Calculated properties

According to r2SCAN+U, BaNi₂TiO₆ (#36) has a formation energy of -2.13 eV per atom.
At the r2SCAN+U level, Na6Mn3Si2O10 (P1) shows a formation energy of -2.25 eV per atom.
At the r²SCAN level, silver aluminum ditelluride (#26) shows a formation energy of -0.42 eV per atom.
According to r²SCAN, CaSc₂Ni (#129) has a formation energy of -0.16 eV per atom.
At the r2SCAN+rVV10 level, Ni₂SiTe₄ (#156) shows a formation energy of -0.09 eV per atom.
According to r²SCAN, SnMo2O6 (P21/c) has a formation energy of -2.02 eV per atom.
At the r²SCAN level, V₃Rh₂ (#139) shows a formation energy of -0.33 eV per atom.
According to r²SCAN, BaTaAg (P-4m2) has a formation energy of -0.12 eV per atom.
At the r2SCAN+D4 level, Nb₂O₃I₄ (#15) shows a formation energy of -1.65 eV per atom.
According to r²SCAN, CuSi₂ (#164) has a formation energy of 0.16 eV per atom.
At the r2SCAN+U level, LaCo2AlO5 (P1) shows a formation energy of -2.56 eV per atom.
According to r2SCAN+U, Ga₂CrO₅ (#12) has a formation energy of -2.10 eV per atom.
According to r²SCAN, BaSrCrRuO₆ (#186) has a formation energy of -2.39 eV per atom.
According to r²SCAN, VNi3 (Pmmn) has a formation energy of -0.22 eV per atom.
According to r²SCAN, Zn₃Mo₂N₄ (#166) has a formation energy of -0.31 eV per atom.
According to r²SCAN, Cu₂Mo₂O₅ (#2) has a formation energy of -1.53 eV per atom.
At the r²SCAN level, AlRhZrO5 (Pbam) shows a formation energy of -2.54 eV per atom.
At the r2SCAN+U level, GaV₂O₄ (#141) shows a formation energy of -2.37 eV per atom.
At the r²SCAN level, AcCoO₃ (#221) shows a formation energy of -2.52 eV per atom.
At the r2SCAN+rVV10 level, ZnGa₂SiS₆ (#3) (non-spin-polarized) shows a formation energy of -0.83 eV per atom.
According to r²SCAN, bismuth vanadium tetraoxide (#64) has a formation energy of -1.87 eV per atom.
According to r2SCAN+rVV10, β-diindium trisulfide (non-spin-polarized) has a formation energy of -0.77 eV per atom. Experiment gives In2S3 (I41/amd) a formation enthalpy of -0.737 eV/atom (298 K).
According to r2SCAN+rVV10, Rb₂(NH₂)Cl (#63) has a formation energy of -1.05 eV per atom.
At the r²SCAN level, Ag₂GaAlO₄ (#60) shows a formation energy of -1.80 eV per atom.
At the r²SCAN level, AlMo₄N₅ (#160) shows a formation energy of -0.59 eV per atom.
According to r2SCAN+U, Mg₆Ni₃Fe₂O₁₂ (#5) has a formation energy of -2.26 eV per atom.
At the r²SCAN level, EuPtTiTe₅ (#12) shows a formation energy of -0.91 eV per atom.
At the r2SCAN+rVV10 level, La₂FeS₄ (#119) shows a formation energy of -1.90 eV per atom.
According to r²SCAN, IrAg (P-3m1) has a formation energy of 0.04 eV per atom.
According to r²SCAN, Ca₂In (#166) (non-spin-polarized) has a formation energy of -0.41 eV per atom.
According to r2SCAN+rVV10, YNbPd2Se5 (Amm2) has a formation energy of -1.01 eV per atom.
At the r²SCAN level, SrPt₂ (#227) shows a formation energy of -0.95 eV per atom.